Computed values

Compound; Symmetry; Case; Functional; Remark; Result
elemental ruthenium (Ru); P6₃/mmc, hexagonal; cleavage along a (0001) plane doped with Zr at Ru sites, Zr areal density 3.95 nm⁻², i.e. 1 per 4 in-plane primitive cells, uncharged cell, interlayer spacing 2.13 Å at the cut; DFT (r2SCAN); -; "unrelaxed E_sep (opening δ = 0.25 Å) 0.406 J m-2; unrelaxed E_sep (opening δ = 0.45 Å) 1.043 J m-2; unrelaxed E_sep (opening δ = 0.57 Å) 1.462 J m-2; unrelaxed E_sep (opening δ = 0.65 Å) 1.744 J m-2; unrelaxed E_sep (opening δ = 0.9 Å) 2.584 J m-2; unrelaxed E_sep (opening δ = 1.4 Å) 3.895 J m-2"
hafnium(IV) oxide (HfO₂); Pca2₁, orthorhombic; cleavage along the (010) plane, polar orthorhombic structure, axes b < c < a, cut between atomic planes 0.71 Å apart, with O outermost on both sides; DFT (r2SCAN); -; "unrelaxed E_sep (opening δ = 1.4 Å) 4.694 J m-2; unrelaxed E_sep (opening δ = 1.9 Å) 5.323 J m-2; unrelaxed E_sep (opening δ = 2.6 Å) 5.677 J m-2; unrelaxed E_sep (opening δ = 3.6 Å) 5.824 J m-2; ideal work of separation (rigid, fully separated) 5.861 J m-2"
Rh₂Si; Pnma, orthorhombic; cleavage along the (001) plane, Co₂Si prototype, lattice parameters b < a < c, cut across a 0.80 Å interplanar gap, each side ending in Rh; DFT (r2SCAN); r2SCAN probably overstates the clean faces' magnetism; "unrelaxed E_sep (opening δ = 0.15 Å) 0.146 J m-2; unrelaxed E_sep (opening δ = 0.3 Å) 0.480 J m-2; unrelaxed E_sep (opening δ = 0.45 Å) 0.893 J m-2; unrelaxed E_sep (opening δ = 0.52 Å) 1.095 J m-2; unrelaxed E_sep (opening δ = 0.6 Å) 1.327 J m-2; unrelaxed E_sep (opening δ = 0.8 Å) 1.885 J m-2"
molybdenum (Mo); Im-3m, cubic; (100) cleavage through a layer of interstitial He, He areal density 2.52 nm⁻², i.e. 1 per 4 in-plane primitive cells, uncharged cell, interlayer spacing 1.58 Å at the cut; DFT (r2SCAN); r2SCAN probably overstates the clean faces' magnetism; ideal work of separation (rigid, fully separated) 5.699 J m-2
HfC; Fm-3m; cleavage on the (100) plane, cut between atomic planes 2.32 Å apart, with Hf and C outermost on both sides; DFT (r2SCAN); -; "unrelaxed E_sep (opening δ = 1.4 Å) 3.090 J m-2; unrelaxed E_sep (opening δ = 1.9 Å) 3.530 J m-2; unrelaxed E_sep (opening δ = 2.6 Å) 3.787 J m-2; unrelaxed E_sep (opening δ = 3.6 Å) 3.898 J m-2; ideal work of separation (rigid, fully separated) 3.931 J m-2"
elemental rhodium (Rh); Fm-3m, cubic; cleavage along a (111) plane doped with Y at Rh sites, Y areal density 4.0 nm⁻², i.e. 1 per 4 in-plane primitive cells, uncharged cell, interlayer spacing 2.19 Å at the cut; DFT (r2SCAN); r2SCAN probably overstates the clean faces' magnetism; "unrelaxed E_sep (opening δ = 0.25 Å) 0.355 J m-2; unrelaxed E_sep (opening δ = 0.45 Å) 0.896 J m-2; unrelaxed E_sep (opening δ = 0.5 Å) 1.041 J m-2; unrelaxed E_sep (opening δ = 0.65 Å) 1.471 J m-2; unrelaxed E_sep (opening δ = 0.9 Å) 2.124 J m-2; unrelaxed E_sep (opening δ = 1.4 Å) 3.072 J m-2"
BN; F-43m; cleavage on the (100) plane, cut between atomic planes 0.90 Å apart, with B outermost on one side and N on the other; DFT (r2SCAN); -; "unrelaxed E_sep (opening δ = 0.15 Å) 0.684 J m-2; unrelaxed E_sep (opening δ = 0.3 Å) 2.458 J m-2; unrelaxed E_sep (opening δ = 0.45 Å) 4.915 J m-2; unrelaxed E_sep (opening δ = 0.55 Å) 6.752 J m-2; unrelaxed E_sep (opening δ = 0.6 Å) 7.690 J m-2; unrelaxed E_sep (opening δ = 0.8 Å) 10.944 J m-2"
moly disilicide (MoSi₂); P6₂22, hexagonal; cleavage along the (0001) plane, C40 phase, cleavage at an interlayer spacing of 2.19 Å, mixed Mo/Si termination on both faces; DFT (r2SCAN); treated as a metal, though r2SCAN gives it a small gap; "unrelaxed E_sep (opening δ = 1.05 Å) 2.982 J m-2; unrelaxed E_sep (opening δ = 1.4 Å) 3.674 J m-2; unrelaxed E_sep (opening δ = 1.9 Å) 4.178 J m-2; unrelaxed E_sep (opening δ = 2.6 Å) 4.450 J m-2; unrelaxed E_sep (opening δ = 3.6 Å) 4.576 J m-2; ideal work of separation (rigid, fully separated) 4.623 J m-2"
aluminium antimonide (AlSb); F-43m, cubic; cleavage along the (110) plane, interlayer spacing 2.18 Å at the cut, mixed Al/Sb termination on both faces; DFT (r2SCAN); -; "unrelaxed E_sep (opening δ = 0.15 Å) 0.048 J m-2; unrelaxed E_sep (opening δ = 0.3 Å) 0.167 J m-2; unrelaxed E_sep (opening δ = 0.45 Å) 0.330 J m-2; unrelaxed E_sep (opening δ = 0.6 Å) 0.517 J m-2; unrelaxed E_sep (opening δ = 0.7 Å) 0.646 J m-2; unrelaxed E_sep (opening δ = 0.8 Å) 0.776 J m-2"
copper (Cu); Fm-3m, cubic; cleavage along a (111) plane doped with Al at Cu sites, aluminum sheet concentration 18.09/nm², equivalent to 1 in each primitive planar cell, neutral supercell, split at an interlayer distance of 2.06 Å; DFT (r2SCAN); -; ideal work of separation (rigid, fully separated) 2.524 J m-2
iridium (Ir); Fm-3m, cubic; (111) cleavage through a layer of interstitial O, O areal density 3.91 nm⁻², i.e. 1 per 4 in-plane primitive cells, uncharged cell, interlayer spacing 2.22 Å at the cut; DFT (r2SCAN); -; "unrelaxed E_sep (opening δ = 0.25 Å) 0.438 J m-2; unrelaxed E_sep (opening δ = 0.36 Å) 0.759 J m-2; unrelaxed E_sep (opening δ = 0.45 Å) 1.025 J m-2; unrelaxed E_sep (opening δ = 0.65 Å) 1.568 J m-2; unrelaxed E_sep (opening δ = 0.9 Å) 2.102 J m-2; unrelaxed E_sep (opening δ = 1.4 Å) 2.746 J m-2"
titanium (Ti); P6₃/mmc, hexagonal; cleavage along the (11-20) plane, bulk interplanar distance at the cut d = 1.47 Å; DFT (r2SCAN); "in r2SCAN the structure is unstable, or nearly so, even before it's strained; r2SCAN probably overstates the clean faces' magnetism"; "unrelaxed E_sep (opening δ = 0.15 Å) 0.080 J m-2; unrelaxed E_sep (opening δ = 0.3 Å) 0.277 J m-2; unrelaxed E_sep (opening δ = 0.65 Å) 0.934 J m-2; unrelaxed E_sep (opening δ = 0.8 Å) 1.192 J m-2; unrelaxed E_sep (opening δ = 1.05 Å) 1.669 J m-2; unrelaxed E_sep (opening δ = 1.4 Å) 2.286 J m-2"